Compound, Space group, Method, Remark, Result
MgCs2Br4, "I4/mmm, tetragonal", DFT (LDA), -, hole effective mass mh* harmonically averaged over directions 1.179 m0
Ca3S2Se, "Immm, orthorhombic", DFT-r2SCAN, -, hole effective mass mh* harmonically averaged over directions 0.535 m0; arithmetic mean of the Voigt and Reuss shear moduli 40.46 GPa; VRH Young's modulus 98.45 GPa; Poisson's ratio νH in the Hill approximation 0.216; longitudinal sound velocity vl (polycrystalline) 6.094 km/s
SnGa2ZnN4, "I-42m, tetragonal", DFT (LDA), -, hole effective mass mh* harmonically averaged over directions 0.237 m0
AlGa2ScN4, "P3m1, trigonal", DFT-r2SCAN, -, hole effective mass mh* harmonically averaged over directions 0.621 m0
GaInS2, "R3m, rhombohedral", rev-vdW-DF2, -, hole effective mass mh* harmonically averaged over directions 0.274 m0; arithmetic mean of the Voigt and Reuss shear moduli 17.79 GPa; VRH Young's modulus 44.59 GPa; elastic stiffness constant C11 87.11 GPa; elastic stiffness constant C12 24.97 GPa
Sr2SI2, "R-3m, rhombohedral", rVV10, -, hole effective mass mh* harmonically averaged over directions 0.608 m0; arithmetic mean of the Voigt and Reuss shear moduli 11.96 GPa; VRH Young's modulus 30.42 GPa; elastic stiffness constant C11 46.27 GPa; elastic stiffness constant C12 13.43 GPa
Mg2BaCs2S4, "C2/m, monoclinic", TASK, doubtful, hole effective mass mh* harmonically averaged over directions 2.013 m0
LiSbTe2, R-3m, DFT-r2SCAN, -, hole effective mass mh* harmonically averaged over directions 0.515 m0
Al2Ga2Te3SSe2, "P1, triclinic", DFT-r2SCAN, -, hole effective mass mh* harmonically averaged over directions 0.835 m0; Γ-point frequency of the computational cell's topmost phonon branch 459.1 cm^-1; mixing enthalpy with respect to Cm GaAlS2Se and Cm GaAlTe2Se 12.39 meV/atom
Pb2GeSSe2, "Imm2, orthorhombic", DFT (LDA), doubtful: the gap is so narrow that the bands may be inverted, hole effective mass mh* harmonically averaged over directions 0.130 m0
Zn3MnSe4, "P-43m, cubic", DFT-r2SCAN, -, hole effective mass mh* harmonically averaged over directions 0.452 m0; Γ-point frequency of the computational cell's topmost phonon branch 254.4 cm^-1; max. atomic spin moment ms 4.261 μ_B
B7P2As3Sb2, "R3m, rhombohedral", DFT (LDA), -, hole effective mass mh* harmonically averaged over directions 0.312 m0
BaSrAsCl, "R3m, rhombohedral", DFT-r2SCAN, doubtful, hole effective mass mh* harmonically averaged over directions 0.862 m0
GaInAg2F6, "C2/m, monoclinic", DFT-r2SCAN, doubtful: two programs disagree under PBEsol, hole effective mass mh* harmonically averaged over directions 1.236 m0
Cs5H4F, "R-3m, rhombohedral", r2SCAN+D3(BJ), -, hole effective mass mh* harmonically averaged over directions 1.176 m0
Mg5Se2Te3, R3m, mTASK, -, hole effective mass mh* harmonically averaged over directions 0.693 m0
Zn6Se5O, "Pm, monoclinic", DFT-r2SCAN, -, hole effective mass mh* harmonically averaged over directions 0.283 m0
Ga2Al2P3Sb, C2, DFT-PBEsol, -, hole effective mass mh* harmonically averaged over directions 0.231 m0; arithmetic mean of the Voigt and Reuss shear moduli 43.01 GPa; VRH Young's modulus 108.4 GPa; Poisson's ratio νH in the Hill approximation 0.260; empirical Vickers hardness estimate 6.494 GPa
aluminum niobate (AlNbO4), "F-43m, cubic", DFT (LDA), doubtful, hole effective mass mh* harmonically averaged over directions 2.252 m0
BaSnZr2O6, Imm2, DFT-r2SCAN, -, hole effective mass mh* harmonically averaged over directions 1.034 m0
AuCs2H5, "I4mm, tetragonal", PBEsol+SOC, -, hole effective mass mh* harmonically averaged over directions 1.341 m0
Mg5HgS3Se3, "P3m1, trigonal", DFT-r2SCAN, -, hole effective mass mh* harmonically averaged over directions 0.505 m0
YHfNbO6, P-31c, DFT-PBEsol, doubtful: two programs disagree under PBEsol, hole effective mass mh* harmonically averaged over directions 2.031 m0
InCuSiS4, "I-4, tetragonal", DFT-PBEsol, doubtful: two programs disagree under PBEsol, hole effective mass mh* harmonically averaged over directions 1.304 m0